First-principles data

Formula; Functional; Remark; Result
a-Hf0.88Nb0.12O2.06; r²SCAN with HSE06's shift; a learned potential made the glass; "calculated Tauc gap 4.49 eV; refractive index at 633 nm 2.131"
amorphous Si50Al29Hf21 oxide; r²SCAN with HSE06's shift; a learned potential made the glass; "calculated Tauc gap 6.25 eV; refractive index at 633 nm 1.646"
amorphous Hf56Ta44 oxide; r²SCAN with HSE06's shift; a learned potential made the glass; "calculated Tauc gap 5.02 eV; refractive index at 633 nm 2.065"
a-Zr0.63Ta0.27Hf0.1O2.135; r²SCAN with HSE06's shift; a learned potential made the glass; "calculated Tauc gap 4.81 eV; refractive index at 633 nm 2.186"
a-As27Ge43Se14Te16; r²SCAN with HSE06's shift; "a learned potential made the glass; this method failed a lab check: Tauc gap, between like materials"; calculated Tauc gap 0.526 eV
a-Ge22In13Se23Te42; r²SCAN with HSE06's shift; "a learned potential made the glass; this method failed a lab check: Tauc gap, between like materials"; calculated Tauc gap 0.725 eV
a-Sn0.31In0.3Ga0.22W0.17O1.91; r²SCAN with HSE06's shift; a learned potential made the glass; "calculated Tauc gap 3.34 eV; refractive index at 633 nm 2.021"
a-Pb0.43La0.29Te0.28O1.425; r²SCAN with HSE06's shift; a learned potential made the glass; "calculated Tauc gap 3.04 eV; refractive index at 633 nm 2.140"
amorphous Hf0.4Al0.26Y0.22Sc0.12Ox; r²SCAN with HSE06's shift; a learned potential made the glass; "calculated Tauc gap 5.58 eV; refractive index at 633 nm 1.992"
amorphous Ge73Si19Te8 oxide; r²SCAN with HSE06's shift; a learned potential made the glass; "calculated Tauc gap 5.00 eV; refractive index at 633 nm 1.648"
amorphous Al37Si37Zr15B11 oxynitride with 33% N; r²SCAN with HSE06's shift; a learned potential made the glass; "calculated Tauc gap 4.11 eV; refractive index at 633 nm 1.860"
a-Ti0.43Al0.37Zr0.2O1.815; r²SCAN with HSE06's shift; a learned potential made the glass; "calculated Tauc gap 4.29 eV; refractive index at 633 nm 2.128"
a-Hf0.66Si0.34OxNy (N/(N+O) = 0.31); r²SCAN with HSE06's shift; a learned potential made the glass; "calculated Tauc gap 3.96 eV; refractive index at 633 nm 2.103"
amorphous Ta89Ba6Nb5 oxide; r²SCAN with HSE06's shift; a learned potential made the glass; "calculated Tauc gap 4.53 eV; refractive index at 633 nm 2.090"
amorphous Bi44Si40Pb16 oxide; r²SCAN with HSE06's shift; a learned potential made the glass; "calculated Tauc gap 3.64 eV; refractive index at 633 nm 2.062"
a-Si0.88Ba0.12OxNy (N/(N+O) = 0.55); r²SCAN with HSE06's shift; a learned potential made the glass; "calculated Tauc gap 4.73 eV; refractive index at 633 nm 1.812"
a-Hf0.55Al0.23Si0.22OxNy (N/(N+O) = 0.28); r²SCAN with HSE06's shift; a learned potential made the glass; "calculated Tauc gap 4.40 eV; refractive index at 633 nm 2.051"
a-S49Sb51; r²SCAN with HSE06's shift; "a learned potential made the glass; this method failed a lab check: Tauc gap, between like materials"; calculated Tauc gap 1.05 eV
a-Ti0.6Nb0.2Zr0.2O2.1; r²SCAN with HSE06's shift; a learned potential made the glass; "calculated Tauc gap 4.06 eV; refractive index at 633 nm 2.373"
a-Hf0.59Nb0.2Ti0.11Al0.1O2.05; r²SCAN with HSE06's shift; a learned potential made the glass; "calculated Tauc gap 4.24 eV; refractive index at 633 nm 2.110"
amorphous Sb37Ge29Te27Se7; r²SCAN with HSE06's shift; "a learned potential made the glass; this method failed a lab check: Tauc gap, between like materials"; calculated Tauc gap 0.335 eV
a-As10Ge40S7Te43; r²SCAN with HSE06's shift; "a learned potential made the glass; this method failed a lab check: Tauc gap, between like materials"; calculated Tauc gap 0.566 eV
a-Ta0.35Hf0.3Si0.29Zr0.06O2.175; r²SCAN with HSE06's shift; a learned potential made the glass; "calculated Tauc gap 5.13 eV; refractive index at 633 nm 1.908"
amorphous Ta60Si22Ti18 oxide; r²SCAN with HSE06's shift; a learned potential made the glass; "calculated Tauc gap 4.55 eV; refractive index at 633 nm 1.986"
a-In0.68W0.17Zn0.15O1.68; r²SCAN with HSE06's shift; a learned potential made the glass; "calculated Tauc gap 3.15 eV; refractive index at 633 nm 2.107"
a-Hf0.54Al0.28Si0.18OxNy (N/(N+O) = 0.14); r²SCAN with HSE06's shift; a learned potential made the glass; "calculated Tauc gap 4.57 eV; refractive index at 633 nm 1.977"
a-As29Ge16Si13Te42; r²SCAN with HSE06's shift; "a learned potential made the glass; this method failed a lab check: Tauc gap, between like materials"; calculated Tauc gap 0.738 eV
a-Si0.56Ba0.32B0.12O1.62; r²SCAN with HSE06's shift; a learned potential made the glass; "calculated Tauc gap 6.14 eV; refractive index at 633 nm 1.618"
a-As34Ge15Se51; r²SCAN with HSE06's shift; "a learned potential made the glass; this method failed a lab check: Tauc gap, between like materials"; calculated Tauc gap 1.49 eV
a-Al0.54B0.34Si0.12O1.56; r²SCAN with HSE06's shift; a learned potential made the glass; "calculated Tauc gap 6.51 eV; refractive index at 633 nm 1.584"
amorphous Zr55Al27Y10La8 oxide; r²SCAN with HSE06's shift; a learned potential made the glass; "calculated Tauc gap 5.37 eV; refractive index at 633 nm 2.035"
a-Al0.41Hf0.36Zr0.23OxNy (N/(N+O) = 0.38); r²SCAN with HSE06's shift; a learned potential made the glass; "calculated Tauc gap 3.70 eV; refractive index at 633 nm 2.239"